First-principles data

Crystal	Space group	Method	Result
Pb2AlHf6	P-62m, No. 189	r²SCAN+rVV10	intraband plasma frequency maximised over crystal directions 4.01 eV; largest minus smallest principal plasma frequency 2.04 eV
Al3Cu	P4/mmm, No. 123	r²SCAN+rVV10	intraband plasma frequency maximised over crystal directions 9.85 eV; largest minus smallest principal plasma frequency 1.80 eV
FGaT	P63/mmc, No. 194	r²SCAN+rVV10	intraband plasma frequency maximised over crystal directions 3.56 eV; difference in squared plasma frequency (majority spin minus minority spin) 6.3 eV²
KBaAu4	P6/mmm	r²SCAN+rVV10	intraband plasma frequency maximised over crystal directions 4.79 eV; largest minus smallest principal plasma frequency 1.98 eV
Zr2SiPS2	P-4m2, No. 115	r²SCAN+rVV10	intraband plasma frequency maximised over crystal directions 4.98 eV; largest minus smallest principal plasma frequency 3.20 eV
Zr3P2Te2	R-3m, No. 166	r²SCAN+rVV10	intraband plasma frequency maximised over crystal directions 3.93 eV; largest minus smallest principal plasma frequency 3.44 eV
MoPo2Te2	P-6m2, No. 187	r²SCAN+rVV10	intraband plasma frequency maximised over crystal directions 5.33 eV; in-plane averaged ω_p 5.33 eV
Zn4ScLi	Pmmm, No. 47	r²SCAN+rVV10	intraband plasma frequency maximised over crystal directions 5.91 eV; largest minus smallest principal plasma frequency 2.69 eV
Mo3Ti2Si3	Cmcm, No. 63	r²SCAN+rVV10	intraband plasma frequency maximised over crystal directions 4.22 eV
Cd5Au3	I4/mcm, No. 140	r²SCAN+rVV10	intraband plasma frequency maximised over crystal directions 5.14 eV; largest minus smallest principal plasma frequency 0.01 eV
PbTl5SrH	P4/nmm, No. 129	r²SCAN+rVV10	intraband plasma frequency maximised over crystal directions 6.07 eV; largest minus smallest principal plasma frequency 5.00 eV
Ga4PtSrSi2	R-3m, No. 166	r²SCAN+rVV10	intraband plasma frequency maximised over crystal directions 4.18 eV; largest minus smallest principal plasma frequency 0.76 eV
IrY2Ge2	C2/m, No. 12	r²SCAN+rVV10	intraband plasma frequency maximised over crystal directions 3.58 eV; largest minus smallest principal plasma frequency 1.20 eV
Ni11P5	P1	r2SCAN	intraband plasma frequency maximised over crystal directions 3.27 eV
Rh2Fe3Ge	P-3m1, No. 164	r²SCAN+rVV10	intraband plasma frequency maximised over crystal directions 4.92 eV; difference in squared plasma frequency (majority spin minus minority spin) 17.2 eV²
La4H9	I4/mmm, No. 139	r²SCAN+rVV10	intraband plasma frequency maximised over crystal directions 3.09 eV; largest minus smallest principal plasma frequency 1.31 eV
Zr2PCl2	P63/mmc, No. 194	r²SCAN+rVV10	intraband plasma frequency maximised over crystal directions 3.40 eV; largest minus smallest principal plasma frequency 2.92 eV
Zn2Y	Imma, No. 74	r²SCAN+rVV10	intraband plasma frequency maximised over crystal directions 4.74 eV; largest minus smallest principal plasma frequency 1.00 eV
Y3Si3F2	Cmcm, No. 63	r²SCAN+rVV10	intraband plasma frequency maximised over crystal directions 3.89 eV; intermediate-to-minimum plasma frequency ratio 5.0
NbNiTe5	Cmcm, No. 63	r²SCAN+rVV10	intraband plasma frequency maximised over crystal directions 4.05 eV; largest minus smallest principal plasma frequency 2.66 eV
Bi2CuLa	P4/nmm, No. 129	r²SCAN+rVV10	intraband plasma frequency maximised over crystal directions 5.93 eV; intermediate-to-minimum plasma frequency ratio 2.7
Pd2Ba2I	P63/mmc, No. 194	r²SCAN+rVV10	intraband plasma frequency maximised over crystal directions 3.12 eV; intermediate-to-minimum plasma frequency ratio 2.5
Nb5Sr2O9	P4/mmm, No. 123	r²SCAN+rVV10	intraband plasma frequency maximised over crystal directions 3.69 eV; largest minus smallest principal plasma frequency 2.32 eV
Tl6YH	P4/nmm, No. 129	r²SCAN+rVV10	intraband plasma frequency maximised over crystal directions 5.49 eV; largest minus smallest principal plasma frequency 2.85 eV